First-principles data

When interstitial Lu in LuSi [Cmcm] (in an open site, not as a dumbbell, lowest such form found) is calculated with RPBE + dilute-defect thermodynamics (remark: not checked against measurements), the effective formation energy at 300 °C in the stoichiometric crystal is 6.71 eV, the effective formation energy at 300 °C with 0.2 at.% excess Lu is 4.86 eV and the effective formation energy at 300 °C with 0.2 at.% excess Si is 7.94 eV.

When a surface O atom (bonded to H and 2 Al, and to Zr of the adsorbate; donating 2 H bonds to O; 0.1 Å above the adsorbate-free surface's top heavy atom; one of 2 alike) beside the adsorbed product of the step O-H* + ZrCp(NMe2)3 → O-Zr(C5H5)(NMe2)2* + HNMe2 on hydroxylated α-Al₂O₃ (0001) facet with bridge-bonded OH at a surface concentration of 15.3/nm² (adsorbate coverage of 0.73 per nm²) is calculated with PBEsol ΔSCF on r²SCAN+rVV10 geometries (remark: its lab check passed, but had no case like this; the product may have lower forms), the O 1s BE (vs. E_vac of the adsorbate-free surface, one-point calibration to experiment) is 535.66 eV and the O 1s CLS relative to the substrate component is 1.32 eV.

When the reaction SiMe3Cl → C3H8ClSi* + H* (by C-H scission, with the H going to the surface's N; SiMe3Cl = chlorotrimethylsilane) on bare (100) face of TiN (1.16 nm² slab cell, gas phase at 10 Pa) is calculated with transition-state theory on optB88-vdW//r²SCAN+rVV10 (remark: r2SCAN+rVV10 missed its lab check on sticking probabilities; its electronic state is in doubt; the product can fall back, so it assumes a further step that takes 1 s; with estimated vibrations), the log₁₀ of the net reaction rate per surface site (s⁻¹) at 150 °C, side reactions ignored is -14.3, the log₁₀ of the net reaction rate per surface site (s⁻¹) at 250 °C, side reactions ignored is -14.0, the log₁₀ of the net reaction rate per surface site (s⁻¹) at 350 °C, side reactions ignored is -13.7 and the log₁₀ of the net reaction rate per surface site (s⁻¹) at 450 °C, side reactions ignored is -13.5.

When an isolated pair of neutral Cu and Rh atoms (lowest electronic state found, classical scattering by the repulsive part of the potential, by centre-of-mass energy) is calculated with scalar-relativistic CCSD(T) (remark: not checked against measurements), the momentum transfer cross-section σ_mt at a collision energy of 100 eV is 3.96 Å², the momentum transfer cross-section σ_mt at a collision energy of 300 eV is 2.52 Å² and the momentum transfer cross-section σ_mt at a collision energy of 1000 eV is 1.41 Å².

When gaseous Ta(NEt2) (name: (diethylamido)tantalum) is calculated with r²SCAN-D4//ωB97X-D3(BJ) (remark: not checked against measurements; a ground state's spin is unsure), the first adiabatic ionization energy (cation relaxes to a rearranged structure) is 6.13 eV.

We ran r²SCAN+rVV10 with HSE06 band edges on W on In's site in In3AlAs4 [P-43m] (an ordered alloy) (remark: a further charge may be stable; a charge may not be stable) and found that its highest stable charge q is 2 e.

We ran DFT (PBEsol) on polar orthorhombic (Pca2_1) ZrO₂, Al on 6.25% of cation sites, Sc on 6.25% of cation sites, compensating O vacancies on 3.12% of O sites (zero external stress, one Zr₂₈Al₂Sc₂O₆₂ SQS supercell, one domain, index 1 for the long axis and 3 for the polar axis, pointing along P relative to fluorite) (remark: not checked against measurements; a more distorted form of the stress-free polar phase is lower) and found that its elastic tensor component C11 is 289 GPa, its elastic tensor component C22 is 358 GPa, its elastic tensor component C33 is 357 GPa, its elastic tensor component C23 is 123 GPa, its elastic tensor component C13 is 102 GPa and its elastic tensor component C12 is 121 GPa.

We ran G0W0@r²SCAN + r²SCAN+rVV10 relaxation energies on a Ti-for-Mo substitution (TiMo) in 2H-molybdenum ditelluride [P6₃/mmc] (remark: less sure for a partly filled d or f shell; not converged with the cell's size; not checked against measurements) and found that its trap level E_t − E_v (−1/−2) is 0.65 eV.

We ran HSE06 on r²SCAN+rVV10 geometries on Si-doped antipolar orthorhombic Pbca ZrO₂ with 6.25% of the cation sites occupied by Si (film constrained in plane to the (001) net of the polar phase, biaxially strained by +2%, own lowest-energy orientation, alloy modeled by one Zr₃₀Si₂O₆₄ SQS) (remark: not checked against measurements) and found that its energy relative to the monoclinic film is 127.3 meV per formula unit.

When the gas-phase reaction Al(C2H5)2Cp → Al(C2H5)2 + Cp is calculated with a collision-limit estimate on ωB97M-V//PBE0-D3(BJ) with Lindemann falloff (remark: not checked against measurements), the log10 of the upper limit to the rate constant in s⁻¹ at 300 °C in 100 Pa of N₂ is -11.9.

We ran r²SCAN+rVV10 on one Au atom on free-standing monolayer 1T-PtSe2 with two Se vacancies, one in each face and as close as they can be (where it lands, in a periodic sheet of 46 atoms) and found that its E_HOMO vs. vacuum level on the side with the atom is -5.07 eV and its energy of the lowest unoccupied state referenced to the atom-side vacuum level is -4.55 eV.

When a C-for-O substitution (CO) in rhombohedral yttrium oxyfluoride (Δμ_i = 0 for all elements, relative to the elemental phases) is calculated with r²SCAN with HSE06 band edges (remark: not checked against measurements), the formation energy with the Fermi level at midgap is 9.58 eV and the ground-state defect charge for E_F − E_V = E_g/2 is 1 e.

We ran harmonic transition-state theory on rev-vdW-DF2 on NH₃* → NH₂* + H* on Mo(321) precovered with 9.0 C/nm² (A = 1.11 nm²) (remark: this method missed its lab check on clean surfaces' barriers; the surface itself rearranges; the search may have missed a lower arrangement of the layer; may include a further rebuilding of the surface) and found that its base-10 logarithm of the forward reaction rate constant in s⁻¹ at 200 °C is 4.1, its base-10 logarithm of the forward reaction rate constant in s⁻¹ at 300 °C is 5.5 and its base-10 logarithm of the forward reaction rate constant in s⁻¹ at 400 °C is 6.5.

We ran rev-vdW-DF2//r²SCAN+rVV10 on the reaction O-H* + SiMe2(NMe2)2 → O-SiMe2(NMe2)* + HNMe2 (first ligand exchange) on α-cristobalite SiO2(101) with 4.9 single silanols per nm² (1.63 nm² cell) (remark: r2SCAN+rVV10 missed its lab check on barriers; a higher saddle may lie on the way; the by-product is still bonded) and found that its reverse activation barrier measured from the adsorbed final state is -0.03 eV.

When titanium diboride [P6/mmm] is calculated with r2SCAN meta-GGA, the mean net Bader charge per Ti atom is 1.51 e and the mean net Bader charge per B atom is -0.75 e.

We ran DFT-LDA on the P21/c monoclinic phase of Hf₀.₅Zr₀.₅O₂ with Ni dopants at 6.25% of cation sites and charge-neutralizing O vacancies at 3.12% of sites (zero stress, one Hf₁₅Zr₁₅Ni₂O₆₂ special quasirandom structure (SQS)) (remark: not checked against measurements) and found that its short lattice constant of the pseudocubic cell is 5.071 Å, its intermediate pseudocubic lattice parameter is 5.134 Å and its longest edge of the pseudocubic cell is 5.232 Å.

We ran scalar-relativistic r²SCAN on an isolated Rb⁰–Nb⁰ atom pair (energetically lowest electronic state obtained) and found that its highest occupied orbital eigenvalue ε_H at 2.2 Å is -2.49 eV, its highest occupied orbital eigenvalue ε_H at 2.4 Å is -2.57 eV, its highest occupied orbital eigenvalue ε_H at 2.6 Å is -2.44 eV and its highest occupied orbital eigenvalue ε_H at 2.8 Å is -2.21 eV.

When the gas-phase dissociative ionization e⁻ + Y(MeCp)2 → Y(MeCp) + MeCp⁺ + 2 e⁻ is calculated with PBE0-D3(BJ)//ωB97X-D3(BJ) (remark: not checked against measurements; a ground state's spin is unsure), the thermochemical threshold E_th(0 K) is 12.08 eV.

We ran r²SCAN+rVV10 on Mg-Ti co-doped wurtzite AlN with 8.33% Mg and 8.33% Ti on the cation sites ((0001) film, +1% biaxial strain, one Al₄₀Mg₄Ti₄N₄₈ SQS, single-domain) (remark: this method missed its lab check) and found that its clamped-film piezoelectric coefficient d33,f along the film normal is 7.38 pm/V.

We ran r²SCAN with semicore states on an In atom (bonded to 5 O at 2.05 to 2.25 Å) in amorphous indium gallium zinc oxide with an atomic ratio of In:Ga:Zn = 1:3:2 (no defects, quench #5) (remark: such values missed their lab check, which had only other elements; a learned potential made the glass; the sign means little, as η is near 1) and found that its ¹¹⁵In quadrupolar coupling constant C_Q is 272 MHz.

We ran ωB97M-V/SMD//B3LYP-D4 on the Si–O bond-breaking reaction of water with Si(OH)₂F-OSi(OH)₃ (a cluster mimicking SiO₂) promoted by H₂PO₄⁻(aq) (3 additional explicit water molecules, 1 M etchant, associative mechanism) (remark: this method missed its lab check) and found that its gas-phase electronic component of the free-energy barrier at 25 °C is 103.9 kJ/mol, its continuum solvation contribution to the Gibbs energy of activation at 25 °C is -47.6 kJ/mol, its ΔZPVE term in ΔG‡ (25 °C) is -2.9 kJ/mol, its thermal correction to ΔH‡ at 25 °C (ZPE not included) is -4.9 kJ/mol and its −TΔS‡ at 25 °C is 11.7 kJ/mol.

When WOBr2 adsorbed on W(110) is calculated with rev-vdW-DF2 (remark: this method missed its lab check; some starts fell apart, so it may be short-lived), the adsorption energy (negative values indicate binding) is -5.36 eV and the E_f (vs. W(s), HBr(g), H₂O(g), H₂(g)) is -3.91 eV.

We ran r²SCAN+rVV10 on bis(ethylcyclopentadienyl)ruthenium adsorbed on a full inhibitor layer of ethanethiol (bound by EtSH → C2H5S* + ½ H2; 6.1 per nm²) on bare Cu(111) surface (supercell area of 1.48 nm²) (remark: not checked against measurements) and found that its adsorption energy of the intact molecule, negative when bound is -0.49 eV.

We ran r²SCAN on HSE06 geometries on a complex of Au on a lattice site and N on a lattice site (AuSi–NSi) in silicon (charge +1, spin 1/2, about C1 symmetry, nucleus: Si with 3 Si at 2.32 to 2.37 Å and 1 Au at 2.42 Å, 4.07 Å from the atom with the most spin) (remark: the isotropic part lacks core polarization) and found that its isotropic part of the ²⁹Si hyperfine tensor is -58.5 MHz and its anisotropic ²⁹Si hyperfine constant b (A∥ = a + 2b) is -20.2 MHz.

We ran r2SCAN meta-GGA on an In atom (bonded to 5 O at 2.02 to 2.24 Å) in amorphous indium gallium zinc oxide with an atomic ratio of In:Ga:Zn = 3:1:1 (no defects, quench #1) (remark: such values missed their lab check, which had only other elements; a learned potential made the glass) and found that its ¹¹⁵In quadrupolar coupling constant C_Q is -268 MHz and its quadrupolar asymmetry parameter η_Q is 0.27.

We ran LAK on r²SCAN geometries on a Zn atom (neighbours O at 1.90, 1.93, 1.96 and 2.07 Å; nearest metal Zn at 3.05 Å; 3.33 Å from the defect) at interstitial H (charge 0; as H on metal; nearest metals Zn at 1.8 Å, Zn at 1.8 Å, Ga at 3.1 Å, In at 3.1 Å and Zn at 3.2 Å) in amorphous In-Ga-Zn oxide (In:Ga:Zn = 1:1:4) (remark: a learned potential made the glass; the structure isn't a minimum in HSE06; the isotropic part lacks core polarization; this form is never the stable one in HSE06) and found that its ⁶⁷Zn isotropic hf coupling is -6.0 MHz, its ⁶⁷Zn hyperfine coupling A_xx (smallest-magnitude principal value) is -5.2 MHz, its principal ⁶⁷Zn hyperfine coupling constant of intermediate magnitude is -6.1 MHz and its largest-magnitude principal component of the zinc-67 hyperfine interaction is -6.6 MHz.

When an O atom (neighbours Ga at 1.85 Å (which has 3 O), Zn at 1.99 Å (4 O), In at 2.17 Å (5 O); 2.41 Å from the defect) at an O vacancy (charge 0; the missing O was bonded to 1 In, 2 Ga and 1 Zn; nearest metals Ga at 1.7 Å, Ga at 1.7 Å, Zn at 1.8 Å, In at 2.7 Å and Ga at 3.2 Å) in amorphous indium gallium zinc oxide with an atomic ratio of In:Ga:Zn = 1:3:6 is calculated with HSE06 ΔSCF on r²SCAN geometries (remark: not checked against measurements; a learned potential made the glass), the O 1s XPS binding energy shift vs. the mean over O atoms in the defect-free film is -0.04 eV.

When polar Pca2₁ HfO₂ containing Mg on 3.12% of cation sites together with compensating O-site vacancies on 1.56% of O sites (uniform switching with polar-spacer interchange, (001) film, ε_biax = 0%, one quasirandom Hf₃₁MgO₆₃ cell) is calculated with r2SCAN meta-GGA (remark: the same calculation in r2SCAN+rVV10 missed its lab check; real films switch at far lower fields), the intrinsic coercive field from the maximum slope of the switching path, forward is 24.1 MV/cm and the intrinsic coercive field for backward switching, from the steepest slope of the energy path is 27.2 MV/cm.

When an O atom (bonded to 4 In; 3.41 Å from the defect) at interstitial H (charge -1; as a hydroxyl; nearest metals In at 2.6 Å, In at 2.7 Å, In at 2.7 Å, In at 3.2 Å and In at 3.2 Å) in amorphous-phase In₂O₃ is calculated with r2SCAN meta-GGA (remark: not checked against measurements; a learned potential made the glass; it may ionize in a larger cell; metals trap two of the electrons, and in HSE06 such forms are almost never as stable as charge +1; includes a lasting rearrangement of the glass; without the cell's charged background, about 0.2 eV higher per unit of positive charge; with the core hole its sign may differ), the O 1s XPS binding energy shift (initial-state approximation) referenced to the mean of all O sites in the defect-free film is -0.10 eV and the defect-induced initial-state shift in the O 1s binding energy of the same atom is 0.00 eV.

We ran r2SCAN meta-GGA on a Zn atom (neighbours O at 1.92, 1.96, 2.00 and 2.16 Å; nearest metal Ga at 2.84 Å) in non-crystalline Ga-Zn oxide of metal composition Ga:Zn = 1:1 (no defects, quench #1) (remark: not checked against measurements; a learned potential made the glass) and found that its Zn 1s XPS binding energy shift (initial-state approximation) referenced to the mean of all Zn sites in the defect-free film is 0.29 eV.

We ran DFT (PBEsol) on Ru on the Si sublattice at the (011) twin in C54 TiSi₂ (coverage of 0.88 solute atoms per nm², with c the longest axis and a the shortest) (remark: not checked against measurements) and found that its segregation energy at the most favourable site relative to the corresponding bulk TiSi₂ site, negative if bound is -0.58 eV.

We ran DD-r²SCAN on an Ir-for-Hf substitution (IrHf) in m-hafnium oxide (total magnetic moment 1 μB for q = 0 and 0 μB for q = -1) (remark: the host also self-traps holes; from an extrapolated curve; such barriers missed their lab check, and real ones can be far lower) and found that its classical thermal barrier for hole capture from the 1D configuration-coordinate model, starting charge state -1 is 1.45 eV.